Calculated properties

formula & case & theory & remark & result \\
\hline
AlH$_2$I/γ-TiAl(110) (Al-terminated) & - & RPBE//rev-vdW-DF2 & the same calculation in rev-vdW-DF2 missed its lab check; a bond is so stretched that an adsorbate may be little more than its pieces & adsorption energy (negative if bound) -1.65 eV; formation energy (against Al(s), HI(g) and H2(g)) -1.77 eV \\
AlMe3 adsorbed on hydroxylated monoclinic HfO2(001), with 7.6 bridging OH per nm² & coverage 0.95 per nm², intact & rev-vdW-DF2//r2SCAN+rVV10 & not checked against measurements; counts from the monomer, though the vapour can be largely dimers & adsorption energy (negative if bound) -1.46 eV \\
CHF$_3$/hydroxylated α-Al$_2$O$_3$(0001), bridging OH density 15.3 nm⁻² & coverage 0.73 per nm², intact & rev-vdW-DF2//r2SCAN+rVV10 & not checked against measurements & adsorption energy (negative if bound) -0.34 eV \\
CH$_3$C(CH$_3$)O adsorbed on the (110) facet of Al$_3$Ti with Al as the terminating layer & - & r2SCAN+rVV10//rev-vdW-DF2 & the same calculation in rev-vdW-DF2 missed its lab check & adsorption energy (negative if bound) -1.22 eV; formation energy (against CH4(g), H2O(g) and H2(g)) 2.01 eV \\
hydroxylated bixbyite In$_2$O$_3$(111) (3.4 bridging OH per nm²) with adsorbed HF & coverage 0.56 per nm², intact & RPBE-D3//r2SCAN+rVV10 & not checked against measurements; at best metastable, as a reacted form is lower in r2SCAN+rVV10 & adsorption energy (negative if bound) -0.85 eV \\
Si(100)-(2×1) with one H on each dimer atom and adsorbed Si$_2$H$_6$ & coverage 0.85 per nm², intact & rev-vdW-DF2//r2SCAN+rVV10 & not checked against measurements & adsorption energy (negative if bound) -0.36 eV \\
SiMe3(OMe) adsorbed on α-quartz SiO2(0001) with 9.7 geminal silanols per nm² & coverage 0.70 per nm², intact & HSE06-D3//r2SCAN+rVV10 & the same calculation in r2SCAN+rVV10 missed its lab check & adsorption energy (negative if bound) -0.68 eV \\
BH$_3$ on the (110) surface of molybdenum precovered with 10.7 oxygen atoms per nm² & 1.12 nm² cell & rev-vdW-DF2 & this method missed its lab check on clean surfaces; the layer has a lower arrangement that the search missed & adsorption energy (negative if bound) -2.05 eV; change in adsorption energy from the clean surface (positive if weaker) 0.92 eV \\
BCl$_3$ adsorbate on a clean CoSi$_2$(111) substrate ending in a Si/Co/Si trilayer & coverage 0.91 per nm², intact & r2SCAN+rVV10 & not checked against measurements; at best metastable, as a reacted form is lower in r2SCAN+rVV10 & adsorption energy (negative if bound) -0.66 eV \\
Ru(acac)3 on Ru(0001) with 5.0 preadsorbed O atoms per nm² & 1.59 nm² cell, acac: acetylacetonate & r2SCAN+rVV10//rev-vdW-DF2 & the same calculation in rev-vdW-DF2 missed its lab check on clean surfaces & adsorption energy (negative if bound) -3.40 eV; change in adsorption energy from the clean surface (positive if weaker) 0.40 eV \\
AlMe3 adsorbed on TiN(111), with a full layer of F in the places of the next N & coverage 1.08 per nm², intact & rev-vdW-DF2 & not checked against measurements; an idealized termination; counts from the monomer, though the vapour can be largely dimers & adsorption energy (negative if bound) -0.42 eV \\
hexafluorobutadiene adsorbed on bare InP(110) & coverage 0.68 per nm², intact & ωB97M-V//r2SCAN+rVV10 & the same calculation in r2SCAN+rVV10 missed its lab check & adsorption energy (negative if bound) -1.38 eV \\
InMe3 adsorbed on hydroxylated monoclinic ZrO2(-111), with 4.5 bridging OH per nm² & coverage 0.75 per nm², intact & r2SCAN+rVV10 & not checked against measurements; a bond of the surface opens & adsorption energy (negative if bound) -1.41 eV \\
Ni(PF$_3$)$_4$ on (010)-oriented NiSi with a mixed Ni/Si terminating layer (crystal axes chosen so that b < a < c) & - & optB88-vdW//rev-vdW-DF2 & the same calculation in rev-vdW-DF2 missed its lab check; the surface itself rearranges & adsorption energy (negative if bound) -0.57 eV; formation energy (against Ni(s), HF(g), PH3(g) and H2(g)) -8.63 eV \\
B2H6 adsorbed on bare C54-TiSi2(001) & coverage 0.64 per nm², intact & RPBE & not checked against measurements; the thin slab distorts; the surface is metastable, as it has a lower form; at best metastable, as a reacted form is lower in r2SCAN+rVV10 & adsorption energy (negative if bound) -0.13 eV \\
Cu(dmap)2 adsorbed on Al-terminated θ-CuAl2(001) & dmap: 1-dimethylamino-2-propoxide & optB88-vdW//rev-vdW-DF2 & the same calculation in rev-vdW-DF2 missed its lab check & adsorption energy (negative if bound) -4.84 eV; formation energy (against Cu(s), CH4(g), H2O(g), NH3(g) and H2(g)) 5.45 eV \\